Computed values

| formula | system | method | remark | ¹¹⁵In quadrupole coupling C_Q (eQV_zz/h) [MHz] |
|---|---|---|---|---|
| amorphous InGaZnO4 (cooled at 270 K/ps) | In atom (bonded to 6 O; 3.79 Å from the defect) at an O vacancy (charge +2; the missing O was bonded to 1 In and 3 Zn; nearest metals Zn at 1.9 Å, Zn at 2.1 Å, In at 2.6 Å, Zn at 2.9 Å and Ga at 3.3 Å) | HSE06 on r2SCAN geometries | such values missed their lab check, which had only other elements; a learned potential made the glass; includes a lasting rearrangement of the glass; the sign means little, as η is near 1 | 216 |